Formula & Case & Functional & Remark & Theoretical bandgap shift upon doping, measured between the host-like band edges [eV] \\
\hline
heavily B-doped diamond (Fd-3m, doping concentration 2.8 × 10²¹ cm⁻³, 1.56% of C lattice sites) & periodic array of neutral dopants, at the undoped r2SCAN lattice, no spin-orbit coupling & r2SCAN & the same calculation in HSE06 missed its lab check & -0.122 \\
SnO2 (P42/mnm) with Br on 2.08% of the O sites (1.1×10²¹ cm⁻³) & periodic array of neutral dopants, at the undoped r2SCAN lattice, site symmetry m, no spin-orbit coupling & HSE06 on r²SCAN geometries & this method missed its lab check; another form is close in energy, and other methods may prefer it & -0.105 \\